Calculated properties

1. TlHPO3 (P21/c, No. 14): r²SCAN elastic constant (C44) 19.1 GPa, elastic constant (C55) 13.7 GPa, elastic constant (C66) 12.1 GPa, elastic constant (C15) -0.8 GPa, elastic constant (C25) -3.9 GPa, elastic constant (C35) 0.1 GPa